First-principles data

According to r2SCAN+rVV10, V$_2$TaSe$_6$ (space group C2/m, monoclinic) has a theoretical band gap of 0.0 eV.
According to HSE06, iron mononitride (space group Pmmn, orthorhombic) has a theoretical band gap of 1.8 eV.
At the HSE06 level, Cu2Zn(SO3)2·2H2O (space group P21/c) shows a theoretical band gap of 5.5 eV.
According to r2SCAN, CdPbAs$_2$O$_7$ (space group P-1, triclinic) has a theoretical band gap of 3.5 eV.
At the HSE06 level, GaSrNaP$_2$ (space group C2/m, monoclinic) shows a theoretical band gap of 1.2 eV.
At the HSE06 level, SnPuRb$_2$Se$_4$ (space group P2/m, monoclinic) (remark: HSE06 closes the semilocal gap, though in our runs on magnetic salts it nearly always widened so narrow a gap, so its electrons may have settled in another state) shows a theoretical band gap of 0.0 eV.
At the r2SCAN level, AuRhMg$_5$ (space group P4/mmm, tetragonal) shows a theoretical band gap of 0.0 eV.
At the r2SCAN level, K$_2$CsBO$_3$ (space group Pmmn, orthorhombic) shows a theoretical band gap of 3.5 eV.
At the HSE06 level, GaNiTa (space group F-43m, cubic) shows a theoretical band gap of 0.5 eV.
According to r2SCAN+rVV10, AgRb$_2$AsCl$_6$ (space group Fm-3m, cubic) has a theoretical band gap of 1.4 eV.
At the HSE06 level, IrPaBa$_2$O$_6$ (space group Fm-3m, cubic) shows a theoretical band gap of 3.1 eV.
According to HSE06, IrLaCa$_2$O$_6$ (space group P2$_1$/c, monoclinic) has a theoretical band gap of 1.2 eV.
At the r2SCAN+rVV10 level, KFr$_3$Se$_2$ (space group P-4m2, tetragonal) shows a theoretical band gap of 1.5 eV.
According to HSE06, Ag$_2$PdS (space group Cmcm, orthorhombic) has a theoretical band gap of 0.0 eV.
According to r2SCAN, GaRh$_5$Nb$_2$ (space group Pbam, orthorhombic) has a theoretical band gap of 0.0 eV.
At the HSE06 level, Y$_2$Ba$_9$Si$_6$O$_{24}$ (space group R-3, rhombohedral) shows a theoretical band gap of 6.3 eV.
According to HSE06, SnBaTe$_2$ (space group P4/mmm, tetragonal) has a theoretical band gap of 1.0 eV.
According to r2SCAN, CuPtPdMn (space group F-43m, cubic) has a theoretical band gap of 0.0 eV.
According to HSE06, lüneburgite (Mg$_3$[BPO$_4$(OH)$_3$]$_2$·6H$_2$O) has a theoretical band gap of 7.2 eV.
According to HSE06, ScPaSr$_2$Sb$_4$ (space group P2/m, monoclinic) has a theoretical band gap of 0.5 eV.
According to r2SCAN+rVV10, GaLa$_5$Se$_8$ (space group I-4, tetragonal) has a theoretical band gap of 1.3 eV.
According to r2SCAN, Au$_2$Mg$_3$ (space group I4/mmm, tetragonal) has a theoretical band gap of 0.0 eV.
According to HSE06, LaSe2F (space group C2/m) has a theoretical band gap of 1.1 eV.
At the HSE06 level, lithium amidoborane (space group Pbca, orthorhombic) shows a theoretical band gap of 5.7 eV.
According to r2SCAN+rVV10, C$_{10}$H$_{10}$Br$_2$CdN$_2$S$_2$ (space group Fdd2, orthorhombic) has a theoretical band gap of 2.8 eV.
According to HSE06, InSbSe4 (space group P2/m) has a theoretical band gap of 0.1 eV.
At the r2SCAN level, Rh$_5$VTi$_6$ (space group Immm, orthorhombic) shows a theoretical band gap of 0.0 eV.
Experiment gives Os2KO6 (β-pyrochlore, Fd-3m) a band gap of 0 eV (a metal, no gap). At the HSE06 level, Os$_2$KO$_6$ (space group P-1, triclinic) shows a theoretical band gap of 0.0 eV.
Experiment gives Mg2SnS4 (Pnma) a band gap of 2.05 eV (orthorhombic, approximate). According to HSE06, Mg2SnS4 (space group Pnma) has a theoretical band gap of 3.2 eV.
At the HSE06 level, NiSbO$_9$P$_2$ (space group Pnma, orthorhombic) shows a theoretical band gap of 2.2 eV.
According to HSE06, RuTlKCl$_6$ (space group C2, monoclinic) has a theoretical band gap of 1.6 eV.
According to HSE06, SrSn2O3 (space group Pcca) has a theoretical band gap of 2.8 eV.